DFT results

[DFT-LDA] Sb4S3Se3 [Pmc21], sheet, 1 layer (remark: doubtful): VBM depth below vacuum = 5.6 eV
[r2SCAN meta-GGA] Mg2Cd3STe4 [Imm2], (100) surface, 4.5 Å film: VBM depth below vacuum = 6.0 eV
[optB88-vdW] NiSiSe, slab model of the (100) surface, about 8 Å thick, with S for the outermost Se: VBM depth below vacuum = 4.8 eV
[r2SCAN meta-GGA] Rb2PBr5 (100) surface [No. 107], 19.3 Å film: VBM depth below vacuum = 5.9 eV